At the r2SCAN+rVV10, from the Fermi surface level, Sb2Te (P-3m1) shows a ⟨ħω_p⟩ of 9.01 eV.
At the r2SCAN, from the Fermi surface level, Nb3WTe6Se2 (Imm2) shows a ⟨ħω_p⟩ of 2.19 eV.
At the r2SCAN+rVV10, from the Fermi surface level, ScHf3S6 (C2/m) shows a ⟨ħω_p⟩ of 4.23 eV.
According to r2SCAN, from the Fermi surface, In2MoS2 (P63/mmc) has a ⟨ħω_p⟩ of 6.53 eV.
According to r2SCAN, from the Fermi surface, Ca2Lu3Zn2N5 (I4/mmm) has a ⟨ħω_p⟩ of 3.17 eV.
At the r2SCAN+rVV10, from the Fermi surface level, SbTe (Fm-3m) shows a ⟨ħω_p⟩ of 10.52 eV.
According to r2SCAN+rVV10, from the Fermi surface, Y2AsTe (R-3m) has a ⟨ħω_p⟩ of 4.03 eV.
At the r2SCAN, from the Fermi surface level, Mg2AgB3 (P-3m1) shows a ⟨ħω_p⟩ of 4.85 eV.
At the r2SCAN, from the Fermi surface level, NiRuSi4 (P4/mmm) shows a ⟨ħω_p⟩ of 5.28 eV.
At the r2SCAN, from the Fermi surface level, Ag3In8Ga (P422) shows a ⟨ħω_p⟩ of 6.78 eV.
At the r2SCAN+D4, from the Fermi surface level, Bi3Sb4 (R-3m) shows a ⟨ħω_p⟩ of 10.01 eV.
According to r2SCAN, from the Fermi surface, CdIn4Sn (Cmmm) has a ⟨ħω_p⟩ of 8.51 eV.